Q: What does hybrid DFT (HSE06) give for cesium magnesium fluoride (space group Pm-3m, No. 221)?
A: The high-frequency dielectric constant is 2.33, the refr. index is 1.53, the birefringence Δn is 0.000, the normal-incidence reflectance below the band gap is 0.043 and the electronic polarizability volume is 5.41 Å³ per formula unit.

Q: What does hybrid DFT (HSE06) give for Tl2HfSe3 (space group P2_1/m, No. 11)?
A: The high-frequency dielectric constant is 8.88, the refr. index is 2.98, the birefringence Δn is 0.113, the normal-incidence reflectance below the band gap is 0.247 and the electronic polarizability volume is 28.8 Å³ per formula unit.

Q: What does hybrid DFT (HSE06) give for Sr2MgHfS5 (space group Cmc21)?
A: The high-frequency dielectric constant is 5.13, the refr. index is 2.27, the birefringence Δn is 0.178, the normal-incidence reflectance below the band gap is 0.150 and the electronic polarizability volume is 29.4 Å³ per formula unit.

Task: estimate the r²SCAN+U and HSE06 result for TiVF6 (space group Fm-3m, No. 225) (remark: has imaginary modes).
Answer: high-frequency dielectric constant 4.46, refr. index 2.11, birefringence Δn 0.000, normal-incidence reflectance below the band gap 0.128, electronic polarizability volume 15.3 Å³ per formula unit and highest longitudinal-optic (LO) polar mode frequency 666 cm^-1

Task: estimate the DFT (r2SCAN) result for Ca5Ge3O11 (space group P-1, No. 2).
Answer: high-frequency dielectric constant 3.16, ionic dielectric constant 7.80, refr. index 1.78, birefringence Δn 0.031, normal-incidence reflectance below the band gap 0.078 and electronic polarizability volume 25.9 Å³ per formula unit

Q: What does r²SCAN and r²SCAN+rVV10 give for BiSbTe3 (space group R3m, No. 160)?
A: The high-frequency dielectric constant is 29.7, the ionic dielectric constant is 75.3, the refr. index is 5.45, the birefringence Δn is 1.248, the normal-incidence reflectance below the band gap is 0.476 and the electronic polarizability volume is 36.7 Å³ per formula unit.

Q: What does hybrid DFT (HSE06) give for Li2VO2(PO4) (space group Pna21)?
A: The high-frequency dielectric constant is 3.12, the refr. index is 1.77, the birefringence Δn is 0.063, the normal-incidence reflectance below the band gap is 0.077 and the electronic polarizability volume is 10.0 Å³ per formula unit.

Task: estimate the r²SCAN and r²SCAN+rVV10 result for In2Ta3Cl9 (space group C2/m).
Answer: high-frequency dielectric constant 5.04, ionic dielectric constant 5.65, refr. index 2.24, birefringence Δn 0.041, normal-incidence reflectance below the band gap 0.147 and electronic polarizability volume 47.4 Å³ per formula unit

Task: estimate the DFT (r2SCAN) result for zinc succinate (space group C2, No. 5).
Answer: high-frequency dielectric constant 2.45, ionic dielectric constant 1.40, refr. index 1.57, birefringence Δn 0.128, normal-incidence reflectance below the band gap 0.049 and electronic polarizability volume 10.6 Å³ per formula unit

Task: estimate the hybrid DFT (HSE06) result for Rb4Mg3H10 (space group Cmce, No. 64).
Answer: high-frequency dielectric constant 2.97, refr. index 1.72, birefringence Δn 0.017, normal-incidence reflectance below the band gap 0.070 and electronic polarizability volume 26.8 Å³ per formula unit

Task: estimate the DFT (r2SCAN) result for ZnAs2 (space group P21/c).
Answer: high-frequency dielectric constant 11.5, ionic dielectric constant 1.37, refr. index 3.38, birefringence Δn 0.398, normal-incidence reflectance below the band gap 0.296 and electronic polarizability volume 12.9 Å³ per formula unit

Task: estimate the r²SCAN and r²SCAN+rVV10 result for Sb2TeS2 (space group C2/m, No. 12).
Answer: high-frequency dielectric constant 11.8, ionic dielectric constant 28.1, refr. index 3.44, birefringence Δn 1.623, normal-incidence reflectance below the band gap 0.302 and electronic polarizability volume 28.2 Å³ per formula unit

Task: estimate the hybrid DFT (HSE06) result for SrSb2F12 (space group P-1, No. 2).
Answer: high-frequency dielectric constant 2.16, refr. index 1.47, birefringence Δn 0.022, normal-incidence reflectance below the band gap 0.036 and electronic polarizability volume 13.0 Å³ per formula unit

Q: What does r²SCAN+U and HSE06 give for LaCrGeO5 (space group Pbam)?
A: The high-frequency dielectric constant is 4.10, the ionic dielectric constant is 8.16, the refr. index is 2.03, the birefringence Δn is 0.078, the normal-incidence reflectance below the band gap is 0.115 and the electronic polarizability volume is 11.6 Å³ per formula unit.

Task: estimate the hybrid DFT (HSE06) result for Ba2BiAlS5 (space group Cmc2_1, No. 36).
Answer: high-frequency dielectric constant 5.65, refr. index 2.38, birefringence Δn 0.219, normal-incidence reflectance below the band gap 0.166 and electronic polarizability volume 34.6 Å³ per formula unit

Q: What does hybrid DFT (HSE06) give for Mg2CrV3O8 (space group R-3, No. 148)?
A: The high-frequency dielectric constant is 4.11, the refr. index is 2.03, the birefringence Δn is 0.041, the normal-incidence reflectance below the band gap is 0.115 and the electronic polarizability volume is 18.1 Å³ per formula unit.